Hf$_{3}$Ta$_{2}$S$_{2}$Se$_{8}$ [Cm] was studied in rVV10, where its computed bandgap energy equals 0.00 eV.
Within DFT-r2SCAN, a Mn$_{\mathrm{Pt}}$ center in Cu3Au-type VPt$_{3}$ (1 in every 24 substituted) (remark: doubtful: the run may have ended in a false, metastable or unconverged electronic or spin state) is found to have a density of states within about 0.4 eV of the Fermi energy of 0.817 states/eV per atom, a spin polarization P close to the Fermi level of 60.98 %, a total magnetization of the cell of 17.17 μB and a largest on-site spin moment of 4.076 μB.
A (100) slab of Ta$_{2}$WMn (~9 Å slab cut parallel to {110} of the cubic parent structure, with Cu occupying the outermost Mn sites) was studied in DFT-PBEsol, where its density of states within about 0.2 eV of the Fermi energy equals 0.820 states/eV per atom.
A neutral O interstitial in Ge3Si7C2 [P3m1] (36-atom cell) was studied in DFT-r2SCAN (remark: doubtful: the cells may differ in a second way, such as a distortion that only some of them made, so their differences needn't come from the stated change), where its max. displacement of host atoms equals 1.315 angstrom.
Within PBEsol+SOC, SrAgCrTe$_{3}$ [P2$_{1}$/m] is found to have a magnetic moment of 0.50 μ_B/atom.
Within DFT-r2SCAN, a neutral N$_{\mathrm{i}}$ center in Ti$_{2}$V$_{2}$C$_{3}$N [R$\bar{3}$m] (vs. pure elements, 32 atoms/cell) is found to have a formation energy E$_{f}$ of 3.81 eV.
Within r²SCAN+SOC, the (10$\bar{1}$0) face of CaLa$_{2}$Ag$_{6}$ [P6/mmm] (21.4 Å thick film) is found to have a WF of 3.37 eV.
The (010) face of Pb$_{4}$SnS$_{5}$ [C2/m] (6.2 Å thick film) was studied in DFT-r2SCAN, where its E$_{surf}$ equals 0.56 J/m².